MnRh4Ti5 in No. 123 | PBEsol | lowest optical phonon frequency at Γ (imaginary shown as negative): 46.28 cm^-1
Nb4ZnSnC2 in P-6m2 | PET-MAD-S 1.6 (machine-learned potential) | lowest optical phonon frequency at Γ (imaginary shown as negative): 70.41 cm^-1
Ba3Ag4Sn2 in C2/m | r2SCAN | lowest optical phonon frequency at Γ (imaginary shown as negative): 38.45 cm^-1
CaZrIr2Al in I-4m2 | MACE-MPA-0 (machine-learned potential) | lowest optical phonon frequency at Γ (imaginary shown as negative): 82.10 cm^-1
ordered Sr0.5Ca2.5Zn2 in No. 123 | PBEsol | lowest optical phonon frequency at Γ (imaginary shown as negative): 38.48 cm^-1
AlCaCuZn in No. 160 | PBEsol | lowest optical phonon frequency at Γ (imaginary shown as negative): 118.0 cm^-1
BrF2Rb in No. 166 | PBEsol | lowest optical phonon frequency at Γ (imaginary shown as negative): 64.68 cm^-1
Fe5NiPd2Pt2 in No. 99 | SevenNet-0 (machine-learned potential) | lowest optical phonon frequency at Γ (imaginary shown as negative): 40.43 cm^-1